First-principles data

gas-phase reaction SiH2Br2 → SiHBr2 + H by r2SCAN-D4//PBE0-D3(BJ) -> bond dissociation enthalpy at 298 K 354.0 kJ/mol
gas-phase reaction Al(NMe2)3 → Al(NMe2)2 + NMe2 by ωB97M-V//PBE0-D3(BJ) (remark: not checked against measurements) -> bond dissociation enthalpy at 298 K 397.7 kJ/mol, Gibbs energy of reaction at 298 K and 1 bar 336 kJ/mol, Gibbs energy of reaction at 500 K and 1 bar 294 kJ/mol, Gibbs energy of reaction at 700 K and 1 bar 253 kJ/mol
gas-phase reaction CoCp(CO)(SMe2) → CoCp(SMe2) + CO by r2SCAN-D4//PBE0-D3(BJ) (remark: this method missed its lab check; a ground state's spin is unsure) -> bond dissociation enthalpy at 298 K 195.9 kJ/mol
gas-phase reaction Ir(allyl)(CO)3 → Ir(allyl)(CO)2 + CO by ωB97M-V//PBE0-D3(BJ) (remark: not checked against measurements) -> bond dissociation enthalpy at 298 K 64.6 kJ/mol, Gibbs energy of reaction at 298 K and 1 bar 19 kJ/mol, Gibbs energy of reaction at 500 K and 1 bar -13 kJ/mol, Gibbs energy of reaction at 700 K and 1 bar -44 kJ/mol
gas-phase reaction Ru(CO)4(N2) → Ru(CO)3(N2) + CO by CCSD(T)//PBE0-D3(BJ) -> bond dissociation enthalpy at 298 K 105.0 kJ/mol
the gas-phase reaction TiF4(PMe3) → TiF4 + PMe3 by r2SCAN-D4//PBE0-D3(BJ) (remark: not checked against measurements) -> bond dissociation enthalpy at 298 K 65.5 kJ/mol
gas-phase reaction SiF4(PMe3) → SiF4 + PMe3 by r2SCAN-D4//PBE0-D3(BJ) (remark: not checked against measurements) -> bond dissociation enthalpy at 298 K 27.2 kJ/mol
gas-phase reaction Co(SiCl3)(CO)4 → Co(CO)4 + SiCl3 by ωB97M(2)//PBE0-D3(BJ) (remark: not checked against measurements; far from the other functionals) -> bond dissociation enthalpy at 298 K 344.8 kJ/mol
gas-phase reaction TaEt → Ta + Et by r2SCAN-D4//PBE0-D3(BJ) (remark: spin-orbit coupling is treated only roughly) -> bond dissociation enthalpy at 298 K 201.7 kJ/mol
gas-phase reaction SiCpH3 → SiCpH2 + H by PBE0-D3(BJ) -> bond dissociation enthalpy at 298 K 361.9 kJ/mol, reaction entropy at 298 K and 1 bar 123 J/(mol K)
gas-phase reaction BiMe2Et → BiMe2 + Et by PBE0-D3(BJ) (remark: not checked against measurements) -> bond dissociation enthalpy at 298 K 193.6 kJ/mol, reaction entropy at 298 K and 1 bar 177 J/(mol K)
gas-phase reaction FeCpCl(CO)2 → FeCp(CO)2 + Cl by CCSD(T)//PBE0-D3(BJ) (remark: a large T1 diagnostic) -> bond dissociation enthalpy at 298 K 299.6 kJ/mol
gas-phase reaction Si(NMe2)3(OMe) → Si(NMe2)2(OMe) + NMe2 by PBE0-D3(BJ) (remark: not checked against measurements) -> bond dissociation enthalpy at 298 K 396.4 kJ/mol, reaction entropy at 298 K and 1 bar 210 J/(mol K)
gas-phase reaction SnCl3I → SnCl3 + I by ωB97M(2)//PBE0-D3(BJ) -> bond dissociation enthalpy at 298 K 242.6 kJ/mol
the gas-phase reaction InCl2Br → InClBr + Cl by ωB97M(2)//PBE0-D3(BJ) (remark: not checked against measurements) -> bond dissociation enthalpy at 298 K 358.9 kJ/mol
gas-phase reaction YI → Y + I by ωB97M-V//PBE0-D3(BJ) (remark: not checked against measurements) -> bond dissociation enthalpy at 298 K 342.3 kJ/mol, Gibbs energy of reaction at 298 K and 1 bar 314 kJ/mol, Gibbs energy of reaction at 500 K and 1 bar 294 kJ/mol, Gibbs energy of reaction at 700 K and 1 bar 273 kJ/mol